Simulation summary

When the reaction CH4* → CH3* + H* on Al/Ru-terminated RuAl(110) is calculated with optB88-vdW//rev-vdW-DF2 (remark: not checked against measurements), the reaction energy (each species adsorbed separately) is -0.04 eV. We ran HSE06-D3(BJ)//r²SCAN+rVV10 on the reaction H* + H* → H2(g) (recombinative desorption) at two top atoms that face each other across a trough (Al-H and As-H) on (110)-oriented AlAs surface, otherwise free of adsorbates (slab area 1.36 nm² per cell) (remark: not checked against measurements) and found that its reaction energy (to the separated products) is -0.12 eV, its reaction energy (to the adsorbed products, before desorption) is -0.28 eV and its desorption energy of the gaseous product is 0.15 eV.